Calculated properties

Formula	Space group	Case	Method	Remark	Result
β-trisilicon tetranitride	P6_3/m	P_Si–B_Si pair, in its lowest form at each charge	DD-r2SCAN	the pair may not be bound; its two charges lie on unlike sites or axes; not checked against measurements	(0/2-) level relative to the valence band maximum 5.06 eV; ∂(ε(0/-2) − E_VBM)/∂P 17 meV/GPa; pressure coefficient of E_C − ε(0/-2) -3 meV/GPa
cubic aluminium arsenide	-	point defect C_i	r2SCAN with HSE06 band edges	a lower state may be missing; a charge may not be stable	(0/-) level relative to the valence band maximum 1.55 eV; (0/-) level's depth below the conduction band minimum 0.54 eV; (-/2-) level relative to the valence band maximum 1.74 eV; (-/2-) level's depth below the conduction band minimum 0.35 eV